Calculated properties

Cr₅Fe in Cmmm, #65 | DFT-PBEsol | density of states N(E) averaged over approximately E_F ± 0.2 eV 1.023 states/eV per atom | spin polarization near E_F 41.05 % | highest spin magnetic moment among all atomic sites 1.343 μ_B
Ni3AgCu2Au2 in R3m | r2SCAN+rVV10 | density of states N(E) averaged over approximately E_F ± 0.2 eV 0.786 states/eV per atom